DFT results

gas-phase reaction Fe(hfac)3 → Fe(hfac)2 + hfac, hfac: hexafluoroacetylacetonato by r²SCAN-D4//PBE0-D3(BJ) (remark: not checked against measurements; a ground state's spin is unsure) → BDE at 298 K 246.0 kJ mol⁻¹
the gas-phase dissociative electron attachment e⁻ + BiOCl → BiCl⁻ + O by PBE0-D3(BJ)//ωB97X-D3(BJ) (remark: not checked against measurements) → thermochemical threshold Eth(0 K) 1.60 eV
reaction Rh(MeCp)(chd)* → Rh(cyclo[C(CH2)CHCHCHCH])(chd)* + H* on Rh(111), chd: 1,3-cyclohexadiene by harmonic transition-state theory on optB88-vdW//rev-vdW-DF2 (remark: the same calculation in rev-vdW-DF2 missed its lab check on barriers) → log10(kf/s⁻¹) at 200 °C 9.2, log10(kf/s⁻¹) at 300 °C 9.9, log10(kf/s⁻¹) at 400 °C 10.3, 300 °C reverse rate constant per site at unit coverages, log10(k/s⁻¹) -8.3, log10 of the reactive sticking coefficient at 300 °C 0.0
B2 Zr1 (P6/mmm, #191), interstitial Mo (Mo(i)) diffusion by PBEsol on r²SCAN geometries (remark: not checked against measurements) → migration energy in the (001) plane 1.54 eV, activation energy for migration in three dimensions 1.56 eV, energy of the true interstitial relative to the lowest-energy configuration, in which it occupies a host site 0.75 eV, diffusion barrier between interstitial sites, excluding paths that rest on a host atom's site 0.81 eV